Calculated properties

the electron-induced dipolar dissociation of gaseous NiCl₂(PH₃) into Cl⁻ and NiCl(PH₃)⁺ was studied in PBE0-D3(BJ)//ωB97X-D3(BJ) (remark: not checked against measurements), where its thermochemical threshold energy at 0 K equals 7.64 eV. Within B2GP-PLYP-D3(BJ)//ωB97X-D3(BJ), the gas-phase electron-impact dissociative ionization CoClBr + e⁻ → Cl⁺ + CoBr + 2e⁻ (remark: not checked against measurements; spin-contaminated; an electronic state is unsure) is found to have a thermochemical threshold energy at 0 K of 17.48 eV. the gas-phase dissociative electron attachment e⁻ + MgCl(NMe2) → MgCl⁻ + NMe2 was studied in r2SCAN-D4//ωB97X-D3(BJ) (remark: not checked against measurements), where its thermochemical threshold energy at 0 K equals 1.16 eV. Within ωB97M-V//ωB97X-D3(BJ), the gas-phase ion-pair formation e⁻ + MoMeF2 → MoMeF⁺ + F⁻ + e⁻ (remark: not checked against measurements) is found to have a thermochemical threshold energy at 0 K of 10.06 eV. Within B2GP-PLYP-D3(BJ)//ωB97X-D3(BJ), the gas-phase dissociative electron attachment e⁻ + Si(CF3)3 → Si(CF3)2⁻ + CF3 (remark: not checked against measurements) is found to have a thermochemical threshold energy at 0 K of -0.10 eV. Within ωB97M-V//ωB97X-D3(BJ), the gas-phase dissociative electron attachment e⁻ + Fe(CO)4(CNMe) → Fe(CO)4⁻ + CNMe (CNMe: methyl isocyanide) (remark: not checked against measurements; the double hybrid and the other functionals disagree) is found to have a thermochemical threshold energy at 0 K of -0.35 eV. e + CH₂=NH → H₂CN + H+ + 2e (dissociative ionization, gas phase) (parent molecule: methanimine) was studied in CCSD(T)//ωB97X-D3(BJ), where its thermochemical threshold energy at 0 K equals 17.31 eV. Within ωB97M-V//ωB97X-D3(BJ), the gas-phase electron-impact dissociative ionization GeF₂(NH₂)₂ + e⁻ → F⁺ + GeF(NH₂)₂ + 2e⁻ (remark: not checked against measurements) is found to have a thermochemical threshold energy at 0 K of 22.97 eV. Within PBE0-D3(BJ)//ωB97X-D3(BJ), the gas-phase dissociative ionization e⁻ + dmae → (CH3)2NCH2CH2 + O⁺ + 2 e⁻ (parent molecule: 2-dimethylaminoethoxyl radical) (remark: not checked against measurements) is found to have a thermochemical threshold energy at 0 K of 17.92 eV. Within CCSD(T)//ωB97X-D3(BJ), electron-induced heterolytic cleavage of gas-phase Co(OAc) into the Co cation and the OAc anion (remark: not checked against measurements; spin-contaminated) is found to have a thermochemical threshold energy at 0 K of 8.18 eV. dissociative electron attachment to gas-phase TaF(OH) producing TaF⁻ and OH was studied in CCSD(T)//ωB97X-D3(BJ) (remark: not checked against measurements; a ground state's spin is unsure), where its thermochemical threshold energy at 0 K equals 4.82 eV. Within r2SCAN-D4//ωB97X-D3(BJ), the gas-phase ion-pair formation e⁻ + Si(CH2Ph)(OMe)3 → Si(CH2Ph)(OMe)2⁺ + OCH3⁻ + e⁻ (remark: not checked against measurements) is found to have a thermochemical threshold energy at 0 K of 9.43 eV. Within ωB97M-V//ωB97X-D3(BJ), the gas-phase dissociative electron attachment e⁻ + phenol → OPh⁻ + H (remark: not checked against measurements) is found to have a thermochemical threshold energy at 0 K of 1.47 eV. dissociative electron attachment to gas-phase ZrCl(OH)₃ producing ZrCl(OH)₂⁻ and OH was studied in PBE0-D3(BJ)//ωB97X-D3(BJ) (remark: not checked against measurements), where its thermochemical threshold energy at 0 K equals 4.71 eV. the gas-phase electron-impact dissociative ionization SeCl₃ + e⁻ → Cl⁺ + SeCl₂ + 2e⁻ was studied in B2GP-PLYP-D3(BJ)//ωB97X-D3(BJ) (remark: not checked against measurements), where its thermochemical threshold energy at 0 K equals 13.94 eV. Within r2SCAN-D4//ωB97X-D3(BJ), the NH₂⁺ + Sb(NH₂) + 2e⁻ fragmentation channel of gas-phase Sb(NH₂)₂ under electron impact (remark: not checked against measurements; a ground state's spin is unsure) is found to have a thermochemical threshold energy at 0 K of 13.57 eV. Within PBE0-D3(BJ)//ωB97X-D3(BJ), the electron-induced dipolar dissociation of gaseous GeH₃I into I⁻ and GeH₃⁺ (remark: not checked against measurements) is found to have a thermochemical threshold energy at 0 K of 7.90 eV. the gas-phase dissociative electron attachment e⁻ + n-Si4H10 → Si2H5⁻ + Si2H5 (parent molecule: tetrasilane) was studied in B2GP-PLYP-D3(BJ)//ωB97X-D3(BJ) (remark: not checked against measurements), where its thermochemical threshold energy at 0 K equals 1.44 eV. Within CCSD(T)//ωB97X-D3(BJ), the gas-phase dissociative ionization e⁻ + RhMeF → RhMe⁺ + F + 2 e⁻ (remark: not checked against measurements; spin-contaminated) is found to have a thermochemical threshold energy at 0 K of 11.70 eV. the gas-phase dissociative electron attachment e⁻ + PO2(OH) → PO2⁻ + OH was studied in PBE0-D3(BJ)//ωB97X-D3(BJ) (remark: not checked against measurements), where its thermochemical threshold energy at 0 K equals 1.19 eV. the gas-phase dissociative ionization e⁻ + BCl2(OMe) → BCl(OMe)⁺ + Cl + 2 e⁻ was studied in PBE0-D3(BJ)//ωB97X-D3(BJ) (remark: not checked against measurements), where its thermochemical threshold energy at 0 K equals 11.75 eV. the gas-phase dissociative ionization e⁻ + C6HF5 → C6F5⁺ + H + 2 e⁻ (parent molecule: pentafluorobenzene) was studied in r2SCAN-D4//ωB97X-D3(BJ) (remark: a ground state's spin is unsure), where its thermochemical threshold energy at 0 K equals 14.20 eV. Within ωB97M-V//ωB97X-D3(BJ), the gas-phase dissociative electron attachment e⁻ + ZnMe(NHMe) → ZnMe⁻ + NHMe (remark: not checked against measurements) is found to have a thermochemical threshold energy at 0 K of 2.44 eV. the NO⁺ + Co(CO) + 2e⁻ fragmentation channel of gas-phase Co(CO)(NO) under electron impact was studied in ωB97M-V//ωB97X-D3(BJ) (remark: not checked against measurements; spin-contaminated), where its thermochemical threshold energy at 0 K equals 11.24 eV. Within PBE0-D3(BJ)//ωB97X-D3(BJ), the gas-phase electron-impact dissociative ionization AlI₃ + e⁻ → I⁺ + AlI₂ + 2e⁻ (remark: not checked against measurements) is found to have a thermochemical threshold energy at 0 K of 13.64 eV. Within r2SCAN-D4//ωB97X-D3(BJ), the gas-phase dissociative ionization e⁻ + In(allyl)Me → In(allyl) + CH3⁺ + 2 e⁻ (remark: not checked against measurements; a structure keeps a stray imaginary mode) is found to have a thermochemical threshold energy at 0 K of 10.87 eV. the gas-phase DEA reaction MoOF₃ + e⁻ → MoOF₂ + F⁻ was studied in ωB97M-V//ωB97X-D3(BJ) (remark: not checked against measurements), where its thermochemical threshold energy at 0 K equals 1.27 eV. the gas-phase dissociative ionization e⁻ + BH2(OSiMe3) → BH(OSiMe3)⁺ + H + 2 e⁻ was studied in B2GP-PLYP-D3(BJ)//ωB97X-D3(BJ) (remark: not checked against measurements), where its thermochemical threshold energy at 0 K equals 9.83 eV. Within B2GP-PLYP-D3(BJ)//ωB97X-D3(BJ), the electron-induced dipolar dissociation of gaseous GeH₂Br₂ into H⁻ and GeHBr₂⁺ (remark: not checked against measurements) is found to have a thermochemical threshold energy at 0 K of 10.64 eV. Within CCSD(T)//ωB97X-D3(BJ), the gas-phase dissociative electron attachment e⁻ + Si(NHMe) → Si⁻ + NHMe (remark: not checked against measurements) is found to have a thermochemical threshold energy at 0 K of 2.75 eV. the electron-induced dipolar dissociation of gaseous CI₄ into I⁻ and CI₃⁺ was studied in r2SCAN-D4//ωB97X-D3(BJ) (remark: not checked against measurements), where its thermochemical threshold energy at 0 K equals 5.76 eV. the gas-phase dissociative ionization e⁻ + HSCH2CH2SH → CH2SH⁺ + CH2SH + 2 e⁻ (parent molecule: 1,2-ethanedithiol) was studied in CCSD(T)//ωB97X-D3(BJ) (remark: not checked against measurements), where its thermochemical threshold energy at 0 K equals 10.81 eV.